Computed values

Crystal & Case & Method & net p-electron spin within the atom's projector augmented-wave sphere [electrons] \\
\hline
h-BN & defect pair of C on the B site and C on the N site, at the measured lattice, charge -1, spin 1/2, about C2v symmetry, nucleus: N with 1 C at 1.42 Å and 2 B at 1.44 to 1.46 Å, 1.42 Å from the atom with the most spin, mean of 2 alike & HSE & -0.015 \\